Simulation summary

Q: What does r2SCAN ΔSCF on r2SCAN+rVV10 geometries give for a surface Hf atom (bonded to 6 O, and to F of the adsorbate; 1.5 Å below the adsorbate-free surface's top heavy atom; one of 2 alike) beside reacted XeF2 (split into Xe (on Hf) and 2 × F (on Hf)) on hydroxylated monoclinic HfO2(-111), with 2.3 terminal OH and 2.3 bridging OH per nm² (coverage 0.76 per nm²) (remark: its lab check passed, but had no case like this; other products may be lower; less sure for a transition metal in a compound)?
A: The Hf 4f7/2 binding energy shift relative to the substrate peak is 0.03 eV, the Hf 4f7/2 core-level shift excluding final-state screening, relative to the same line of the substrate is -0.25 eV and the Hf 4f7/2 XPS shift due to final-state effects, measured from the substrate's own peak is 0.28 eV.

Q: What does r2SCAN ΔSCF on r2SCAN+rVV10 geometries give for a Hf atom (in C12H15HfO; bonded to O and 10 C, and to O of the surface) of the adsorbed product of the step O-Hf(MeCp)2(OMe)* + H2O + H2O → O-Hf(MeCp)2(OH)* + MeOH + H2O (earlier: Hf(MeCp)2Me(OMe) binds at O-H and loses Me as CH4) on α-cristobalite SiO2(101) with 4.9 single silanols per nm² (coverage 0.61 per nm²) (remark: not checked against measurements; the product may have lower forms; less sure for a transition metal in a compound)?
A: The core-level Hf 4f7/2 binding-energy shift (relative to Hf bonded to O and 11 C in gaseous Hf(MeCp)2Me(OMe)) is 1.11 eV, the initial-state part of the Hf 4f7/2 shift (relative to Hf bonded to O and 11 C in gaseous Hf(MeCp)2Me(OMe)) is 1.61 eV and the final-state (screening) part of the Hf 4f7/2 shift (relative to Hf bonded to O and 11 C in gaseous Hf(MeCp)2Me(OMe)) is -0.50 eV.

Q: What does r2SCAN ΔSCF on r2SCAN+rVV10 geometries give for a Hf atom (in Cl2Hf; bonded to 2 Cl, and to 4 O of the surface) of the adsorbed product of the step O-H* + O-HfCl3* → (O)2HfCl2* + HCl (earlier: HfCl4 binds at O-H and loses Cl as HCl) on surface-hydroxylated (0001) α-Al<sub>2</sub>O<sub>3</sub> (areal density of bridging OH = 15.3 nm⁻²) (0.73 nm⁻² coverage) (remark: not checked against measurements; the product may have lower forms; less sure for a transition metal in a compound)?
A: The XPS chemical shift of Hf 4f7/2 vs. Hf bonded to 4 Cl in HfCl<sub>4</sub>(g) is -3.72 eV, the ΔBE_initial(Hf 4f7/2) vs. Hf bonded to 4 Cl in HfCl<sub>4</sub>(g) is -2.90 eV and the screening contribution to the Hf 4f7/2 binding energy shift with respect to Hf bound to 4 Cl atoms in gaseous HfCl<sub>4</sub> is -0.82 eV.